r2SCAN meta-GGA predicts that GdRb3Br6 (C2) has a shear modulus of 4 GPa and a Young's modulus of 10 GPa.
r2SCAN+rVV10 predicts that Pd3Se (Cmcm) has a shear modulus of 32 GPa and a Young's modulus of 89 GPa.